Computed values

We ran LAK on MgZn2P2 in P42/nmc and found that its net spin moment is 0.0 Bohr magnetons per atom.

When cubic antiperovskite Rb3OBr is calculated with r²SCAN, the net spin moment is 0.0 Bohr magnetons per atom.